- NbH (space group I4/mmm, No. 139), (001) biaxial strain, ε_∥ = +1.5%, ε_⊥ = 0: r²SCAN calculated band gap 0.00 eV
- RhCu (space group Cmmm): revTPSS calculated band gap 0.00 eV